DFT results

Within rev-vdW-DF2, Sn5Ge3P8 (space group Cm) is found to have an energy of mixing from GeP and SnP in the R-3m structure of 21.38 meV/atom.